Simulation summary

Q: What does DFT-r2SCAN give for La₂NbO₄ (#121)?
A: The total magnetic moment per atom is 0.00 μB per atom.

Q: What does DFT-r2SCAN give for ZrNb₃Fe₆Ga₂ (#156)?
A: The total magnetic moment per atom is 0.01 μB per atom.

Task: estimate the DFT-r2SCAN result for Sr₇Ta₄V₂O₂₁ (#1).
Answer: total magnetic moment per atom 0.00 μB per atom

Task: estimate the r²SCAN+U result for ZrV₂O₅ (#15).
Answer: total magnetic moment per atom 0.00 μB per atom

Q: What does DFT-r2SCAN give for Mn₂ZnAs₂ (#137)?
A: The total magnetic moment per atom is 0.00 μB per atom.

Task: estimate the DFT-r2SCAN result for Pt₂CuHg₂ (#139).
Answer: total magnetic moment per atom 0.00 μB per atom

Q: What does DFT-r2SCAN give for PrCd₃O₅ (#166) (remark: 4f moments left out; the magnetic order is undecided)?
A: The total magnetic moment per atom is 0.11 μB per atom.

Task: estimate the DFT-r2SCAN result for YCo3Ti2N4 (C2/m) (remark: the magnetic order is undecided).
Answer: total magnetic moment per atom 0.49 μB per atom

Q: What does DFT-r2SCAN give for Ti₈Si (#8) (remark: the magnetic order is undecided)?
A: The total magnetic moment per atom is 0.00 μB per atom.

Task: estimate the DFT-r2SCAN result for Ir₂VO₆ (#136).
Answer: total magnetic moment per atom 0.00 μB per atom

Q: What does r²SCAN+rVV10 give for trinickel diarsenide (#187)?
A: The total magnetic moment per atom is 0.00 μB per atom.

Q: What does DFT-r2SCAN give for YHf₃N₃ (#214)?
A: The total magnetic moment per atom is 0.00 μB per atom.

Task: estimate the DFT-r2SCAN result for SrMg₄O₅ (#59).
Answer: total magnetic moment per atom 0.00 μB per atom

Task: estimate the DFT-r2SCAN result for ThTi2Fe9 (R-3m).
Answer: total magnetic moment per atom 1.48 μB per atom

Task: estimate the DFT-r2SCAN result for ZrB₄ (#127).
Answer: total magnetic moment per atom 0.00 μB per atom

Task: estimate the DFT-r2SCAN result for Mn₄B (#221).
Answer: total magnetic moment per atom 0.96 μB per atom

Q: What does r²SCAN+rVV10 give for CdAl₃Sb₅ (#5)?
A: The total magnetic moment per atom is 0.00 μB per atom.

Task: estimate the DFT-r2SCAN result for Ti₅W₃In₂ (#123).
Answer: total magnetic moment per atom 0.00 μB per atom

Task: estimate the r²SCAN+rVV10 result for Rh(CO₂)(CO₃) (#2).
Answer: total magnetic moment per atom 0.00 μB per atom

Q: What does DFT-r2SCAN give for ZnAuF3 (Pbca)?
A: The total magnetic moment per atom is 0.00 μB per atom.

Q: What does DFT-r2SCAN give for Ba₂SnF₈ (#12)?
A: The total magnetic moment per atom is 0.00 μB per atom.

Task: estimate the r²SCAN+rVV10 result for Ag₂CuSbO₄ (#91).
Answer: total magnetic moment per atom 0.00 μB per atom

Task: estimate the r²SCAN+rVV10 result for WNi₃P₅ (#11).
Answer: total magnetic moment per atom 0.00 μB per atom

Q: What does r²SCAN+U+rVV10 give for BiTi₂O₅ (#12)?
A: The total magnetic moment per atom is 0.00 μB per atom.

Task: estimate the r²SCAN+U result for LaMnRhO₄ (#62).
Answer: total magnetic moment per atom 0.00 μB per atom

Task: estimate the r²SCAN+rVV10 result for CoGaSe₃ (#15).
Answer: total magnetic moment per atom 0.00 μB per atom

Q: What does DFT-r2SCAN give for V5Fe10Ga4Ge (I4/m)?
A: The total magnetic moment per atom is 0.00 μB per atom.

Task: estimate the DFT-HSE06 result for CdZn₂Te₃ (#36).
Answer: total magnetic moment per atom 0.00 μB per atom

Task: estimate the r²SCAN+rVV10 result for LiBiSe2 (P3m1).
Answer: total magnetic moment per atom 0.00 μB per atom

Q: What does r²SCAN+rVV10 give for NbCo₃P₂ (#11)?
A: The total magnetic moment per atom is 0.33 μB per atom.

Task: estimate the DFT-r2SCAN result for CuPt-type PtAg.
Answer: total magnetic moment per atom 0.00 μB per atom

Q: What does DFT-r2SCAN give for Ir2SiO6 (P4222) (remark: the magnetic order is undecided)?
A: The total magnetic moment per atom is 0.02 μB per atom.